According to r²SCAN + SOC, Ba2InGaS5 (Cmc21) has a spin splitting of the valence band of 0.00 meV and a spin splitting ΔCB of 0.00 meV. At the DFT (r2SCAN) level, La2ScZrP4 (#10) shows a shear modulus of 60.2 GPa, an elastic modulus (E) of 149 GPa, a Poisson ratio of 0.24, a density of 4.91 g/cm³, a bulk modulus −V(∂P/∂V) of 96.2 GPa and a universal anisotropy factor AU of 0.65. According to DFT (r2SCAN), Ca4In3 (#166) has an ε2^inter(3 eV) of 6.5 and an ε2^inter(5 eV) of 3.9. At the DFT (r2SCAN) level, Ca3Pt2 (#148) shows a resistivity–mean free path product along the worst axis of 38.2 ×10⁻¹⁶ Ω m². According to DFT (r2SCAN), VPd3Pt4 (#139) has a size of the spin moment per vanadium atom with spin-orbit interaction included of 1.03 Bohr magnetons. According to DFT (r2SCAN), Ho5Au2Bi (#140) (remark: metallic, and in good metals electrons carry most of the heat) has a K/G of 2.54, a longitudinal wave speed cL of 3.05 km/s, a S-wave velocity VS of 1.55 km/s, a Debye sound velocity vD of 1.74 km/s, a ΘD of 174 K and a κ_min of 0.39 W/m-K. At the r²SCAN+U level, RbKUCl6 (#163) shows a valence-band separation Ev1 − Ev2 within the VBM spin channel of 0.00 eV and an absolute VBM↑–VBM↓ separation of 1.53 eV. According to r²SCAN+U+rVV10, Na2LiVBr6 (#146) has a volume of 26 Å3/atom. According to DFT (r2SCAN), CaNbAl11 (#12) has an unscreened plasma frequency of 4.30 eV, a root mean square (RMS) electron velocity on the Fermi surface of 6.31 ×10⁵ m/s, a ρ0 × λ of 18.5 ×10⁻¹⁶ Ω m², a minimum plasma energy ħω_p of 3.46 eV, a largest intraband plasma frequency of 4.98 eV and a ρλ along the most favorable axis of 14.8 ×10⁻¹⁶ Ω m². At the DFT (r2SCAN) level, MgIrCuZn (#216) shows a Fermi-level density of states of 0.32 per eV per atom. According to r²SCAN+rVV10, C12H12ErNaO12 (#20) (remark: 4f levels left out) has a formation energy relative to the convex hull of 131 meV per atom and a density of 2.38 g/cm³. According to DFT (r2SCAN), Na2Nb4O11 (#9) has an elastic constant C44 of 79.4 GPa, an elastic constant C55 of 56.0 GPa, an elastic constant C66 of 23.9 GPa, an elastic constant C15 of -13.7 GPa, an elastic constant C25 of -10.0 GPa and an elastic constant C35 of -17.9 GPa.